DFT results

Q: What does r²SCAN+rVV10 give for perovskite SrTiO3 with 2 Ca for Sr in 8 formula units (one quasi-random cell, stress-free) (remark: not checked against measurements; the perovskite cell's tilts and polarity may come from its cation order)?
A: The energy relative to 0.75 perovskite SrTiO3 + 0.25 perovskite CaTiO3 is 54.9 meV per formula unit.